N on O's site in amorphous Ga-Zn oxide (Ga:Zn = 1:2), at an O site originally bonded to Zn at 1.96 Å, Zn at 1.97 Å, Zn at 1.99 Å, Zn at 2.00 Å / DD-PBE0 (remark: a learned potential made the glass; not checked against measurements, and a related check on crystals missed; one site in one model) / (-/+) thermodynamic transition level below the conduction band edge: 2.02 eV / (-/+) thermodynamic transition level above the valence band edge: 2.11 eV
oxygen interstitial (O_i) in a-In-Ga-Zn-O with In:Ga:Zn = 5:1:3, site hosting a peroxo group at net defect charge 0, with Ga–O (1.87 Å) and In–O (2.20 Å) bonds to one atom and two Zn–O bonds (1.98, 2.07 Å) to the other / hybrid DFT (HSE06) (remark: a learned potential made the glass; not checked against measurements, and a related check on crystals missed; the RPA puts such levels lower in energy; one site in one model) / (2-/0) thermodynamic transition level below the conduction band edge: 0.51 eV
N_O defect in amorphous InGaZnO4, at an O site originally bonded to Ga at 1.92 Å, Zn at 2.00 Å, Ga at 2.11 Å, In at 2.25 Å / DFT (r2SCAN) (remark: a learned potential made the glass; not checked against measurements, and a related check on crystals missed; a single hole may be bound too weakly; one site in one model) / (0/+) thermodynamic transition level below the conduction band edge: 0.85 eV / (-/0) thermodynamic transition level below the conduction band edge: 0.79 eV / (0/+) thermodynamic transition level above the valence band edge: 0.45 eV / (-/0) thermodynamic transition level above the valence band edge: 0.51 eV
N on O's site in amorphous In-Ga oxide (In:Ga = 1:1), at an O site originally bonded to Ga at 2.02 Å, In at 2.09 Å, In at 2.17 Å, In at 2.33 Å / HISS (remark: a learned potential made the glass; not checked against measurements, and a related check on crystals missed; one site in one model) / (-/+) thermodynamic transition level below the conduction band edge: 1.91 eV / (-/+) thermodynamic transition level above the valence band edge: 1.87 eV
hydrogen interstitial (H_i) in amorphous In-Ga oxide with In:Ga = 3:1, averaged across sites / HSE06 (relaxed in HSE06) (remark: a learned potential made the glass; not checked against measurements; the RPA puts such levels lower in energy; some of its traps are shallow in r2SCAN, and may ionise in a larger cell) / (-/+) thermodynamic transition level below the conduction band edge: -0.93 eV / trap depth below EC of the (+1/-1) level, after any downhill migration hop in each charge state: -0.93 eV / level depth EC − ε(+1/-1) with charge -1 limited to the hydride form: -1.21 eV
N_O defect in amorphous Ga2O3, at an O site with original Ga–O bond lengths of 1.86, 1.90 and 1.92 Å / DD-PBE0 (remark: a learned potential made the glass; not checked against measurements, and a related check on crystals missed; a single hole may be bound too weakly; one site in one model) / (0/+) thermodynamic transition level below the conduction band edge: 1.89 eV / (-/0) thermodynamic transition level below the conduction band edge: 2.05 eV / (0/+) thermodynamic transition level above the valence band edge: 2.68 eV / (-/0) thermodynamic transition level above the valence band edge: 2.52 eV
hydrogen interstitial (H_i) in a-In-Ga-Zn-O with In:Ga:Zn = 2:2:1, number of atoms: 168, sample index: 7 / hybrid DFT (HSE06) (remark: a learned potential made the glass; not checked against measurements; the RPA puts such levels lower in energy) / charge transition level ε(+1/-1) below the CBM using the lowest-energy site of each charge state (-1 state restricted to the hydride): -0.87 eV / trap depth below EC of the (+1/-1) level, with the energetically preferred site taken for each charge: -0.50 eV
two H at a single O vacancy site in amorphous In Ga Zn oxide with In, Ga and Zn in the atomic ratio 10:1:1, averaged across sites / DD-PBE0 (remark: a learned potential made the glass; not checked against measurements) / (0/2+) thermodynamic transition level below the conduction band edge: -0.74 eV / trap depth below EC of the (+2/0) level, after any downhill migration hop in each charge state: -0.62 eV
oxygen interstitial (O_i) in a-In-Ga-Zn-O with In:Ga:Zn = 1:2:1, averaged across sites / DFT (r2SCAN) (remark: a learned potential made the glass; not checked against measurements, and a related check on crystals missed; the RPA puts such levels lower in energy) / (2-/0) thermodynamic transition level below the conduction band edge: 0.97 eV
fluorine-on-oxygen substitutional defect in amorphous indium-gallium-zinc oxide (In:Ga:Zn molar ratio of 3:2:1), parent site O, CN = 3: Zn (2.01 Å), In (2.04 Å), In (2.10 Å) / DFT (r2SCAN) (remark: a learned potential made the glass; not checked against measurements; one site in one model; in a larger cell the conduction band may take its electrons) / (-/+) thermodynamic transition level below the conduction band edge: -0.83 eV
O-site N in amorphous In-Zn mixed oxide ([In]:[Zn] = 1:1), O site originally coordinated by three Zn at 1.97, 1.98 and 2.02 Å and one In at 2.21 Å / HISS (remark: a learned potential made the glass; not checked against measurements, and a related check on crystals missed; a single hole may be bound too weakly; one site in one model) / (0/+) thermodynamic transition level below the conduction band edge: 0.80 eV / (-/0) thermodynamic transition level below the conduction band edge: 1.07 eV / (0/+) thermodynamic transition level above the valence band edge: 1.96 eV / (-/0) thermodynamic transition level above the valence band edge: 1.69 eV
oxygen vacancy in amorphous indium–gallium–zinc oxide (In:Ga:Zn atomic ratio 5:1:6), averaged over 3 sites whose O site has 1 In and 3 Zn neighbours / hybrid DFT (HSE06) (remark: a learned potential made the glass; not checked against measurements; the RPA puts such levels lower in energy; leaves out sites that trap nothing; some of its traps are shallow in r2SCAN, and may ionise in a larger cell) / (0/2+) thermodynamic transition level below the conduction band edge: -0.03 eV / trap depth below EC of the (+2/0) level, after any downhill migration hop in each charge state: -0.26 eV / +2/0 thermodynamic charge-state transition level below the conduction band minimum, one site for both charges: -0.03 eV
fluorine-on-oxygen substitutional defect in amorphous indium-gallium-zinc oxide (In:Ga:Zn molar ratio of 3:1:2), nearest neighbors of the original O atom: Ga (1.85 Å), Zn (2.02 Å), Zn (2.05 Å), In (2.11 Å) / DD-PBE0 (remark: a learned potential made the glass; not checked against measurements; one site in one model; the ion has left its site, so it's more like an interstitial near a neutral vacancy; includes a lasting rearrangement of the glass) / (-/+) thermodynamic transition level below the conduction band edge: -0.46 eV
oxygen interstitial (O_i) in a-In-Ga-Zn-O with In:Ga:Zn = 2:1:2, site hosting a peroxo group at net defect charge 0, with Ga–O (1.98 Å) and In–O (2.24 Å) bonds to one atom and two Zn–O bonds (1.95, 1.99 Å) to the other / DD-PBE0 (remark: a learned potential made the glass; not checked against measurements, and a related check on crystals missed; a single hole may be bound too weakly; one site in one model; a lower form of another sort isn't counted) / (-/0) thermodynamic transition level below the conduction band edge: 0.56 eV / (2-/-) thermodynamic transition level below the conduction band edge: 1.84 eV / (-/0) thermodynamic transition level above the valence band edge: 2.51 eV / (2-/-) thermodynamic transition level above the valence band edge: 1.23 eV
N on O's site in amorphous In-Zn oxide (In:Zn = 2:1), at an O site originally bonded to In at 2.10 Å, In at 2.18 Å, In at 2.26 Å, In at 2.26 Å / DD-PBE0 (remark: a learned potential made the glass; not checked against measurements, and a related check on crystals missed; a single hole may be bound too weakly; one site in one model) / (0/+) thermodynamic transition level below the conduction band edge: 0.04 eV / (-/0) thermodynamic transition level below the conduction band edge: 0.69 eV / (0/+) thermodynamic transition level above the valence band edge: 2.48 eV / (-/0) thermodynamic transition level above the valence band edge: 1.83 eV
oxygen interstitial (O_i) in a-In-Ga-Zn-O with In:Ga:Zn = 2:1:1, at a site where it rests at charge 0 as a peroxide ion, with O bonded to Zn at 2.09 Å, Zn at 2.13 Å, In at 2.36 Å, and O bonded to Ga at 1.95 Å, Zn at 2.08 Å, In at 2.36 Å / HISS (remark: a learned potential made the glass; not checked against measurements, and a related check on crystals missed; a single hole may be bound too weakly; one site in one model; includes a lasting rearrangement of the glass) / (-/0) thermodynamic transition level below the conduction band edge: 0.65 eV / (2-/-) thermodynamic transition level below the conduction band edge: 2.12 eV / (-/0) thermodynamic transition level above the valence band edge: 2.71 eV / (2-/-) thermodynamic transition level above the valence band edge: 1.24 eV